First-principles data

According to r2SCAN, NiNb$_6$C$_4$ (Cmcm) has a real relative permittivity (n² − k²) at 633 nm of 1.3 and an imaginary part of the dielectric constant at a wavelength of 633 nm of 22.